Q: What does HSE06 give for a (110) slab of Ca2Hf3O8 (#12) (16.4 Å slab) (remark: doubtful: the run may have ended in a false, metastable or unconverged electronic or spin state)?
A: The electron affinity is 1.67 eV.

Task: estimate the HSE06 result for a (010) slab of InAl3Sb4 (#8) (4.4 Å slab).
Answer: electron affinity 3.50 eV

Task: estimate the r2SCAN+D3(BJ)-ATM result for a (010) slab of InGa3PAs3 (#1) (6.0 Å slab).
Answer: electron affinity 4.69 eV

Task: estimate the r2SCAN+rVV10 result for a (100) slab of Ca2PtO4 (#55) (5.7 Å slab).
Answer: electron affinity 3.61 eV

Q: What does HSE06 give for a (11-20) slab of MgCdTe2 (#160) (6.9 Å slab)?
A: The electron affinity is 3.24 eV.

Q: What does HSE06+D3 give for a freestanding sheet of In2Po5 (#12) (1 monolayer)?
A: The electron affinity is 3.49 eV.

Q: What does LDA give for a (110) slab of Ba2MgBi2 (#36) (19.2 Å slab)?
A: The electron affinity is 1.95 eV.

Q: What does HSE06 give for a (110) slab of Pb3SnSe4 (around 12 Å thick, {100} surface in the parent cubic setting, substitutional Ge on the outermost Sn sites)?
A: The electron affinity is 3.29 eV.

Q: What does r²SCAN give for a (11-20) slab of AlSiCN (#156) (7.7 Å slab)?
A: The electron affinity is 3.06 eV.

Task: estimate the LDA result for a freestanding sheet of Cu2TeBr6 (#148) (2 layers thick).
Answer: electron affinity 4.70 eV

Q: What does HSE06 give for a (11-20) slab of SrAuP (#187) (6.4 Å slab) (remark: doubtful)?
A: The electron affinity is 3.50 eV.

Task: estimate the r2SCAN+rVV10 result for a (010) slab of Ca2AlGeAs (#11) (4.2 Å slab).
Answer: electron affinity 3.00 eV

Q: What does LDA give for the (10-11) surface of SrMg2As2 (P-3m1) (13.5 Å film)?
A: The electron affinity is 2.32 eV.

Task: estimate the HSE06 result for the (010) surface of Y4AlCl5 (C2/m) (3.7 Å film).
Answer: electron affinity 2.64 eV

Q: What does HSE06 give for a (11-20) slab of radium oxide (approximately 12 Å thick, with Sr on the outermost Ra sites)?
A: The electron affinity is 0.73 eV.

Q: What does PBEsol give for a (100) slab of In3Ga2As3Sb2 (#44) (4.3 Å slab)?
A: The electron affinity is 4.13 eV.

Task: estimate the HSE06 result for a (100) slab of Nb2TiVO8 (#44) (10.0 Å slab) (remark: doubtful: a label or description may not fit the structure that was computed).
Answer: electron affinity 4.32 eV

Task: estimate the HISS result for a (001) slab of monoclinic europium diiodide (7.7 Å slab).
Answer: electron affinity 2.13 eV

Experimentally, AlSb (zincblende, F-43m) has an electron affinity of 3.64 eV (300 K).
Q: What does PBEsol give for a (100) slab of aluminum antimonide (#136) (11.2 Å slab)?
A: The electron affinity is 4.68 eV.

Q: What does HSE06+D3(BJ) give for a sheet of ThOHCl (R-3m) (2 layers)?
A: The electron affinity is 3.28 eV.

Task: estimate the HISS result for a sheet of YHBrI (remark: doubtful).
Answer: electron affinity 2.30 eV

Q: What does PBEsol give for the (100) surface of Si3C2Ge (Pmn21) (7.8 Å film)?
A: The electron affinity is 4.88 eV.

Q: What does LDA give for a freestanding sheet of ScInS3 (#11) (1 monolayer)?
A: The electron affinity is 4.75 eV.

Q: What does PBEsol give for a (100) slab of LiGdO2 (#62) (11.3 Å slab)?
A: The electron affinity is 2.54 eV.

Q: What does PBEsol give for a (100) slab of K2PtH4 (#136) (5.6 Å slab)?
A: The electron affinity is 1.58 eV.

Task: estimate the rMS-RPBEl result for a (010) slab of BVO (#60) (11.9 Å slab).
Answer: electron affinity 4.47 eV

Q: What does HSE06 give for the (100) surface of MgCu2SiSe4 (I-42m) (5.7 Å film) (remark: doubtful: the cells may differ in a second way, such as a distortion that only some of them made, so their differences needn't come from the stated change)?
A: The electron affinity is 2.72 eV.

Q: What does HSE06 give for a (010) slab of InBNP (#8) (4.5 Å slab)?
A: The electron affinity is 4.06 eV.

Task: estimate the HSE06 result for Bi_Re in a sheet of ZrReS4 (on 1 of 6 sublattice sites).
Answer: electron affinity 5.86 eV

Task: estimate the HISS result for a (11-20) slab of CdSnS2 (#186) (10.2 Å slab).
Answer: electron affinity 3.54 eV

Task: estimate the r²SCAN result for a (11-20) slab of SrSnTeO6 (#149) (5.3 Å slab).
Answer: electron affinity 3.91 eV

Task: estimate the HSEsol result for a (100) slab of Cd2Hg2ZnS5 (#119) (8.1 Å slab).
Answer: electron affinity 4.26 eV